Simulation summary

orthorhombic MgMn6Ge6 (Cmmm)
functional: DFT-r2SCAN
compression modulus: 72 GPa

tetragonal Sr2ZrGeO6 (I4/m)
functional: PBE0
formation energy from the elements: -2.90 eV per atom

monoclinic Cu2Ti4O9 (C2/m)
functional: DFT-r2SCAN
V/N: 13.4 A^3/atom

orthorhombic W2NiRu (Pmmn)
functional: DFT-r2SCAN
formation energy from the elements: 0.04 eV per atom